Calculated properties

r2SCAN+rVV10 predicts that the reaction Al-N-H* + TaCl5 → Al-N-TaCl4* + HCl (next cycle's ligand exchange; following N-H* + AlMe3 → N-AlMe2* + CH4 and then N-AlMe2* + NH3 → N-AlMe(NH2)* + CH4 and then N-AlMe(NH2)* + NH3 → N-Al(NH2)2* + CH4; the grafted Al is bonded to one N and two NH2 of the surface) on β-Si3N4(0001) slab with 6.0 NH2 and 6.0 NH surface sites per nm² (cell area 1.50 nm²) (remark: includes a rearrangement of the surface; other bonds change too) has a ZPE contribution to the adsorption energy of the intact reactant of 0.11 eV.